{"compound": "fluorine substituting for oxygen in amorphous InGaZnO4 generated with a cooling rate of 270 K/ps", "system": "O site with Ga–O = 1.84 Å, Zn–O = 2.05, 2.18 Å and In–O = 2.14 Å before defect formation", "method": "HSE06 (relaxed in HSE06)", "remark": "a learned potential made the glass; not checked against measurements; one site in one model", "Fermi level, counted upwards from the conduction band minimum, at which the ion takes two electrons and parts into a neutral O vacancy and a distant ion (charge +1) [eV]": 0.34}
{"compound": "F on O's site in amorphous In-Ga-Zn oxide (In:Ga:Zn = 1:1:2)", "system": "at an O site originally bonded to Ga at 1.80 Å, Ga at 1.88 Å, Zn at 1.96 Å", "method": "DD-PBE0", "remark": "a learned potential made the glass; not checked against measurements; one site in one model", "Fermi level, counted upwards from the conduction band minimum, at which the ion takes two electrons and parts into a neutral O vacancy and a distant ion (charge +1) [eV]": -0.13}